Task: estimate the DFT (r2SCAN) result for trigonal Hg2Zr8N7 in P-3m1.
Answer: weighted surface energy of the Wulff shape 1.35 J m-2, fractional area of the dominant set of symmetry-equivalent faces on the Wulff polyhedron 54 %, flatness of the equilibrium crystal shape 1.82, elongation of the equilibrium crystal shape 1 and formation energy ΔE_f for a 5 nm crystallite -1.457 eV atom⁻¹

Q: What does r2SCAN+rVV10 give for trigonal CsY12Bi9Te6 in P-31m?
A: The weighted surface energy of the Wulff shape is 0.32 J m-2, the fractional area of the dominant set of symmetry-equivalent faces on the Wulff polyhedron is 60 %, the flatness of the equilibrium crystal shape is 3.54, the elongation of the equilibrium crystal shape is 1, the degree of sphericity of the equilibrium crystal habit is 0.68 and the formation energy ΔE_f for a 5 nm crystallite is -1.130 eV atom⁻¹.

Task: estimate the DFT (r2SCAN) result for C49 hafnium disilicide in Cmcm.
Answer: weighted surface energy of the Wulff shape 1.57 J m-2, fractional area of the dominant set of symmetry-equivalent faces on the Wulff polyhedron 28 %, flatness of the equilibrium crystal shape 1.19, elongation of the equilibrium crystal shape 1.02, degree of sphericity of the equilibrium crystal habit 0.95 and formation energy ΔE_f for a 5 nm crystallite -0.360 eV atom⁻¹

Task: estimate the DFT (r2SCAN) result for trigonal CsTi6O6N3 in P-31m.
Answer: weighted surface energy of the Wulff shape 0.56 J m-2, fractional area of the dominant set of symmetry-equivalent faces on the Wulff polyhedron 54 %, flatness of the equilibrium crystal shape 2.72, elongation of the equilibrium crystal shape 1, degree of sphericity of the equilibrium crystal habit 0.75 and formation energy ΔE_f for a 5 nm crystallite -2.576 eV atom⁻¹

Q: What does DFT (r2SCAN) give for trigonal Sc6Sb3N5 in P-3m1?
A: The weighted surface energy of the Wulff shape is 0.42 J m-2, the fractional area of the dominant set of symmetry-equivalent faces on the Wulff polyhedron is 71 %, the flatness of the equilibrium crystal shape is 4.74 and the elongation of the equilibrium crystal shape is 1.

Task: estimate the DFT (r2SCAN) result for Ti5Sn2B8 in P-6m2.
Answer: weighted surface energy of the Wulff shape 1.40 J m-2, fractional area of the dominant set of symmetry-equivalent faces on the Wulff polyhedron 64 %, flatness of the equilibrium crystal shape 3.48, elongation of the equilibrium crystal shape 1, degree of sphericity of the equilibrium crystal habit 0.71 and formation energy ΔE_f for a 5 nm crystallite -0.739 eV atom⁻¹

Task: estimate the DFT (r2SCAN) result for tetragonal Hf5Te4 in I4/m.
Answer: weighted surface energy of the Wulff shape 0.67 J m-2, fractional area of the dominant set of symmetry-equivalent faces on the Wulff polyhedron 70 %, flatness of the equilibrium crystal shape 1, elongation of the equilibrium crystal shape 1.88, degree of sphericity of the equilibrium crystal habit 0.84 and formation energy ΔE_f for a 5 nm crystallite -0.575 eV atom⁻¹

Q: What does r2SCAN+rVV10 give for rhombohedral Ba4N2I in R-3m?
A: The weighted surface energy of the Wulff shape is 0.32 J m-2, the flatness of the equilibrium crystal shape is 1, the elongation of the equilibrium crystal shape is 1.03, the degree of sphericity of the equilibrium crystal habit is 0.87 and the formation energy ΔE_f for a 5 nm crystallite is -0.921 eV atom⁻¹.

Q: What does DFT (r2SCAN) give for orthorhombic yttrium metaborate (YB3O6) in Pbcn?
A: The weighted surface energy of the Wulff shape is 0.81 J m-2, the fractional area of the dominant set of symmetry-equivalent faces on the Wulff polyhedron is 31 %, the flatness of the equilibrium crystal shape is 1.12, the elongation of the equilibrium crystal shape is 1.34, the degree of sphericity of the equilibrium crystal habit is 0.89 and the formation energy ΔE_f for a 5 nm crystallite is -2.902 eV atom⁻¹.

Task: estimate the DFT (r2SCAN) result for Li2Si6O13 in P21/c.
Answer: weighted surface energy of the Wulff shape 0.47 J m-2, fractional area of the dominant set of symmetry-equivalent faces on the Wulff polyhedron 81 %, flatness of the equilibrium crystal shape 7.4 and elongation of the equilibrium crystal shape 1.13

Task: estimate the DFT (LDA) result for cubic Zr3TaC4 in Pm-3m.
Answer: weighted surface energy of the Wulff shape 1.88 J m-2, fractional area of the dominant set of symmetry-equivalent faces on the Wulff polyhedron 100 %, flatness of the equilibrium crystal shape 1, elongation of the equilibrium crystal shape 1, degree of sphericity of the equilibrium crystal habit 0.81 and formation energy ΔE_f for a 5 nm crystallite -0.670 eV atom⁻¹

Task: estimate the DFT (r2SCAN) result for AcB3O6 in C2/c.
Answer: weighted surface energy of the Wulff shape 0.67 J m-2, fractional area of the dominant set of symmetry-equivalent faces on the Wulff polyhedron 31 %, flatness of the equilibrium crystal shape 1.24, elongation of the equilibrium crystal shape 1.44, degree of sphericity of the equilibrium crystal habit 0.85 and formation energy ΔE_f for a 5 nm crystallite -2.921 eV atom⁻¹

Q: What does r2SCAN+rVV10 give for CsBa4Sn4 in Pmmn?
A: The weighted surface energy of the Wulff shape is 0.21 J m-2, the fractional area of the dominant set of symmetry-equivalent faces on the Wulff polyhedron is 70 %, the flatness of the equilibrium crystal shape is 4, the elongation of the equilibrium crystal shape is 1.3 and the formation energy ΔE_f for a 5 nm crystallite is -0.631 eV atom⁻¹.

Q: What does DFT (r2SCAN) give for CaIrO3 in Pnma?
A: The weighted surface energy of the Wulff shape is 1.07 J m-2 and the fractional area of the dominant set of symmetry-equivalent faces on the Wulff polyhedron is 43 %.

Q: What does DFT (r2SCAN) give for cubic Ta3Al2C in P4_132?
A: The weighted surface energy of the Wulff shape is 2.59 J m-2, the flatness of the equilibrium crystal shape is 1, the elongation of the equilibrium crystal shape is 1, the degree of sphericity of the equilibrium crystal habit is 0.98 and the formation energy ΔE_f for a 5 nm crystallite is -0.235 eV atom⁻¹.

Q: What does r2SCAN+rVV10 give for PbSnTe2 in P4/m?
A: The weighted surface energy of the Wulff shape is 0.24 J m-2, the flatness of the equilibrium crystal shape is 1, the elongation of the equilibrium crystal shape is 1.95, the degree of sphericity of the equilibrium crystal habit is 0.83 and the formation energy ΔE_f for a 5 nm crystallite is -0.181 eV atom⁻¹.

Q: What does r2SCAN+U give for monoclinic CrSb2O6 in C2/c?
A: The weighted surface energy of the Wulff shape is 0.92 J m-2, the fractional area of the dominant set of symmetry-equivalent faces on the Wulff polyhedron is 51 %, the flatness of the equilibrium crystal shape is 2.11, the elongation of the equilibrium crystal shape is 1.15 and the formation energy ΔE_f for a 5 nm crystallite is -1.755 eV atom⁻¹.

Task: estimate the DFT (r2SCAN) result for Tl2In3Re5O20 in C2/c.
Answer: weighted surface energy of the Wulff shape 0.12 J m-2, fractional area of the dominant set of symmetry-equivalent faces on the Wulff polyhedron 28 %, flatness of the equilibrium crystal shape 1.04, elongation of the equilibrium crystal shape 1.12, degree of sphericity of the equilibrium crystal habit 0.93 and formation energy ΔE_f for a 5 nm crystallite -1.594 eV atom⁻¹

Q: What does r2SCAN+rVV10 give for trigonal CsSc3Te4 in P-3m1?
A: The weighted surface energy of the Wulff shape is 0.53 J m-2, the fractional area of the dominant set of symmetry-equivalent faces on the Wulff polyhedron is 35 %, the flatness of the equilibrium crystal shape is 1.19, the elongation of the equilibrium crystal shape is 1, the degree of sphericity of the equilibrium crystal habit is 0.89 and the formation energy ΔE_f for a 5 nm crystallite is -1.282 eV atom⁻¹.

Q: What does DFT (r2SCAN) give for orthorhombic Re2Mn4Fe8Si4Bi5 in Cmmm?
A: The weighted surface energy of the Wulff shape is 0.58 J m-2, the fractional area of the dominant set of symmetry-equivalent faces on the Wulff polyhedron is 35 %, the flatness of the equilibrium crystal shape is 1.12, the elongation of the equilibrium crystal shape is 1.36, the degree of sphericity of the equilibrium crystal habit is 0.85 and the formation energy ΔE_f for a 5 nm crystallite is 0.201 eV atom⁻¹.

Task: estimate the DFT (r2SCAN) result for LiTcP in P4/nmm.
Answer: weighted surface energy of the Wulff shape 0.89 J m-2, fractional area of the dominant set of symmetry-equivalent faces on the Wulff polyhedron 55 %, flatness of the equilibrium crystal shape 2.74, elongation of the equilibrium crystal shape 1, degree of sphericity of the equilibrium crystal habit 0.78 and formation energy ΔE_f for a 5 nm crystallite -0.486 eV atom⁻¹

Task: estimate the DFT (r2SCAN) result for RbBa4Nb13O22 in I4mm.
Answer: weighted surface energy of the Wulff shape 0.64 J m-2, fractional area of the dominant set of symmetry-equivalent faces on the Wulff polyhedron 66 %, flatness of the equilibrium crystal shape 3.98 and formation energy ΔE_f for a 5 nm crystallite -2.592 eV atom⁻¹

Task: estimate the DFT-PBEsol result for Ti2IrSn in I4/mmm.
Answer: weighted surface energy of the Wulff shape 1.27 J m-2, fractional area of the dominant set of symmetry-equivalent faces on the Wulff polyhedron 43 %, flatness of the equilibrium crystal shape 1.84, elongation of the equilibrium crystal shape 1, degree of sphericity of the equilibrium crystal habit 0.87 and formation energy ΔE_f for a 5 nm crystallite -0.377 eV atom⁻¹

Q: What does DFT-PBEsol give for monoclinic TiV4W8Hg2 in C2/m?
A: The weighted surface energy of the Wulff shape is 1.03 J m-2, the fractional area of the dominant set of symmetry-equivalent faces on the Wulff polyhedron is 76 %, the flatness of the equilibrium crystal shape is 5.76, the elongation of the equilibrium crystal shape is 1.01, the degree of sphericity of the equilibrium crystal habit is 0.57 and the formation energy ΔE_f for a 5 nm crystallite is 0.140 eV atom⁻¹.